Calculated properties

| Crystal | Symmetry | System | Functional | Remark | Result |
|---|---|---|---|---|---|
| indium arsenide (InAs) | F-43m | Te_As at the (111) intrinsic stacking fault, charge +1, relative to its site in the bulk on the polar fault's lower-energy side | PBEsol on rescaled r2SCAN geometries (VASP) | not checked against measurements; uncertain by about 0.005 eV from the potential step across the fault | site energy (0.4 Å from the fault's middle towards the anion face, in hexagonal stacking) -0.005 eV; site energy (3.1 Å from the fault's middle towards the cation face, in hexagonal stacking) -0.009 eV |
| Be-doped rock-salt MgO (2 Be replacing Mg in 16 formula units) | - | lowest arrangement found, stress-free, space group Cc, pseudocubic axes a ≤ b ≤ c, single domain at 0 K and fixed strain | DFT (LDA) | the same calculation in r2SCAN+rVV10 missed its lab check; r2SCAN+rVV10 misses the rise in permittivity seen in real (Be,Mg)O films | mean static permittivity 9.75; static permittivity along a 9.86; static permittivity along b 9.91; static permittivity along c 9.47 |
| Al substituting for Hf paired with an O vacancy at the 180° domain wall on (010) in polar orthorhombic (Pca2₁) Hf0.5Zr0.5O2 | - | with the tetragonal pattern kept and the polar layers in register, cations ordered in planes that alternate along c, charge +1, defect at (0, 0, 0) and (-0.25, -0.25, 0.25) of the non-polar parent's cell, 3-fold O site, one defect per 53 Å² of wall, wall moving with oxygen staying in its cation tetrahedron | r2SCAN on r2SCAN+rVV10 geometries | not checked against measurements | barrier for the same area of wall without the defect 0.158 eV |
| silicon (Si) | Fd-3m | ordered alloy with Ge substituting for 1 of 8 Si atoms, neutral Si7Ge cell of symmetry P-43m, in shear on (111) along [11-2], other stresses relaxed | DFT (r2SCAN) | - | strain normal to the plane (at 21% shear strain) 0.1 %; strain normal to the plane (at 24.5% shear strain) 0.0 %; strain normal to the plane (at 28% shear strain) -0.2 %; strain normal to the plane (at 31.5% shear strain) -0.5 %; strain normal to the plane (at 35% shear strain) -1.0 %; strain normal to the plane (at 38.5% shear strain) -1.4 % |